| formula | space group | system | functional | remark | result |
|---|---|---|---|---|---|
| rhombohedral GeTe | - | applied [0001]–[1-100] shear of +0.75% | AM05 | - | lowest q = 0 optical phonon frequency ν_opt (minus sign if imaginary) 76.02 cm^-1 |
| ZnO | F-43m | -2.4% uniaxial strain along [001] | PET-OMAD-S (machine-learned potential) | - | lowest q = 0 optical phonon frequency ν_opt (minus sign if imaginary) 371.7 cm^-1 |
| rhombohedral zinc gallium aluminum oxide Zn2Ga3AlO8 | R-3m | +3% biaxial strain in (0001), no Poisson relaxation | DFT (PBEsol) | - | lowest q = 0 optical phonon frequency ν_opt (minus sign if imaginary) 128.1 cm^-1; mean electronic dielectric constant ε_∞ 4.213; zero-frequency electronic refractive index (directional average) 2.052; optical birefringence (extraordinary minus ordinary) -0.042 |
| trigonal vanadium rhenium phosphide VReP2 | P-3m1 | - | PET-OMat-S (machine-learned potential) | - | lowest q = 0 optical phonon frequency ν_opt (minus sign if imaginary) 164.5 cm^-1 |
| orthorhombic tin silicide Sn3Si2 | Imm2 | +1% uniaxial deformation along [010] | SevenNet-l3i5 (machine-learned potential) | - | lowest q = 0 optical phonon frequency ν_opt (minus sign if imaginary) 34.53 cm^-1 |
| tetragonal W-Pt-Ni compound WPt2Ni | I4/mmm | - | DFT (PBEsol) | - | lowest q = 0 optical phonon frequency ν_opt (minus sign if imaginary) 119.3 cm^-1 |
| tetragonal ruthenium oxide RuO2 | P4_2/mnm | -2.25% (001) biaxial strain | HISS | - | lowest q = 0 optical phonon frequency ν_opt (minus sign if imaginary) 193.1 cm^-1 |
| orthorhombic V-Pd compound V2Pd | Fmmm | - | HSE12s | - | lowest q = 0 optical phonon frequency ν_opt (minus sign if imaginary) 52.71 cm^-1 |
| rhombohedral titanium vanadium molybdenum oxide TiV2MoO6 | R3 | - | r2SCAN meta-GGA | doubtful | lowest q = 0 optical phonon frequency ν_opt (minus sign if imaginary) 189.5 cm^-1 |
| Ba2MgAu | P3m1 | - | DFT (PBEsol) | - | lowest q = 0 optical phonon frequency ν_opt (minus sign if imaginary) 39.01 cm^-1; phonon-limited basal-plane resistivity at room temperature 87.83 uOhm cm; phonon-limited electrical resistivity ρ_c at room temperature 102.6 uOhm cm; electron-phonon interaction constant lambda 0.532; mean free path of electrons at room temperature 2.800 nm |
| orthorhombic Ir-Pt compound Ir5Pt | Cmmm | +1% (001) biaxial strain | HSE06 hybrid DFT | - | lowest q = 0 optical phonon frequency ν_opt (minus sign if imaginary) 103.2 cm^-1 |
| tetragonal Sr-Mg-Ag-Sn compound SrMgAgSn2 | I-4m2 | uniaxial ε_[001] = +3%, ε_⊥ = 0 | HSE06 hybrid DFT | - | lowest q = 0 optical phonon frequency ν_opt (minus sign if imaginary) 46.50 cm^-1 |
| hexagonal VSi2 | - | - | HSE06 hybrid DFT | - | lowest q = 0 optical phonon frequency ν_opt (minus sign if imaginary) 167.5 cm^-1 |
| monoclinic AlGaP2O8 | C2 | - | PBE0 | - | lowest q = 0 optical phonon frequency ν_opt (minus sign if imaginary) 41.08 cm^-1 |
| monoclinic Al5P3As2 | Cm | external pressure of 2 GPa | DFT (PBEsol) | - | lowest q = 0 optical phonon frequency ν_opt (minus sign if imaginary) 81.41 cm^-1; mean electronic dielectric constant ε_∞ 8.722; zero-frequency electronic refractive index (directional average) 2.953 |
| ZnY3N | Pm-3m | - | HSEsol | - | lowest q = 0 optical phonon frequency ν_opt (minus sign if imaginary) 94.23 cm^-1 |